Si(100)(2×1) with two Cl atoms per dimer (one on each Si), etch step (*Si)2(*SiCl)SiCl + H2O(g) → (*Si)2(*SiCl)Si(OH) + HCl(g) (H2O replacing Cl), 1.18 nm² surface cell | r2SCAN+rVV10 | final-state length of the newly formed Si–O bond 1.64 Å